Calculated properties

With LDA on r2SCAN+rVV10 geometries, we obtain for N dopant on the O site at the 180° (010) domain wall in orthorhombic Pca2_1 HfO$_{2}$ (Pbca-type wall (tetragonal X$_{2}$⁻ mode changes sign, polar layers in register), net charge -1, defect at fractional position (0.25, 0.25, 0.25) of the nonpolar parent, O site with CN = 4, wall area 53 Å² per defect, wall migration by the shift-across path (O crosses the cation plane)) (remark: not checked against measurements) a domain-wall motion barrier without the defect, for the same wall area of 0.840 eV.